formula & symmetry & system & functional & remark & result \\
\hline
rhombohedral Ga2Hf5N3 & R-3m & neutral V_Ga, simulation box of 40 atoms & BEEF-vdW & - & average DOS within approximately ±0.4 eV of the Fermi level 0.413 states/eV per atom \\
trigonal Fe5Si & P-3m1 & (11-20) face, 7.9 Å thick & HSE06 & doubtful: it includes the strain energy of another functional's geometry & γ_surf 1.89 J/m2 \\
CoBaSi2 & - & (100) film, thickness ≈ 10 Å, indices referred to the ordered cell, Sr substituted for the outermost Ba & HISS & doubtful & work function φ 3.38 eV \\
Zr5RuCo4 & P4/mmm & - & GGA-PBEsol & - & average volume per atom 15.7 Å³/atom \\